First-principles data

Compound & Case & Theory & Remark & Thermodynamic transition level ε(+5/+2) relative to the valence band maximum of amorphous InGaZn$_{4}$O$_{7}$ [eV] \\
\hline
N substituting for O near the a-HfO$_{2}$/a-InGaZn$_{4}$O$_{7}$ interface & 4.0 Å from interface 2 in a-InGaZn$_{4}$O$_{7}$, coordinated by 1 Ga and 2 Zn & TASK & one site in one model; the glass itself may hold the carrier; includes a wider rearrangement of the stack; not converged with the cell's size; an unsure charge correction; the same calculation in HSE06 missed its lab check & 0.72 \\